DFT results

crystal & case & functional & remark & lower limit of log10(uptake rate on oxidized W / uptake rate on SiO₂) at 150 °C & lower limit of log10(uptake rate on oxidized W / uptake rate on SiO₂) at 250 °C & upper limit of log10 of the uptake rate on oxidized W over that on SiO₂ at 150 °C & upper limit of log10 of the uptake rate on oxidized W over that on SiO₂ at 250 °C \\
\hline
a-WO₃ (4.1 OH/nm², model of W native oxide) vs. a-SiO₂ (4.1 OH/nm²) & initial uptake of bis(cyclopentadienyl)dihydridomolybdenum with no inhibitor, precursor partial pressure 10 Pa & transition-state theory on rev-vdW-DF2//r2SCAN+rVV10 (no better than guessing on published processes) & this method missed its lab check on sticking probabilities; first steps on ideal surfaces, not a film's selectivity; one patch of a glass that a learned potential made; the limits are for a further step that takes 1 s or no time; the slab has a lower form; this approach missed its lab check on selectivity; uptake on SiO2 may be too high & -2.1 & -0.8 & 0.9 & 1.6 \\